DFT results

Calculations on a Sn<sub>2</sub>Ta(101) slab [I4/mcm] (8.6 Å thick film) with r2SCAN+SOC yield a work function Φ of 4.4 eV.

Calculations on Lu substituting for Ca in SrCa2As2 [P-3m1] (1 in 12) with PBEsol yield a ΔE<sub>sub</sub> of 0.7 eV.

With HISS, we obtain for an AlCr<sub>4</sub>Te<sub>8</sub>(001) slab [F-43m] (16.6 Å thick film) a calculated VBM–CBM gap of 0.0 eV.

Calculations on Li3VF6 [C2/c] with r2SCAN yield a length of lattice vector a of 14.23 angstrom, a lattice parameter b of 8.611 angstrom and a c lattice constant of 10.05 angstrom.